First-principles data

compound  space group  functional  frequency of the highest optical mode at Γ in the computed cell [1/cm]
ordered Cd0.5Hg0.25Zn0.25S  Pmm2  r2SCAN  307.6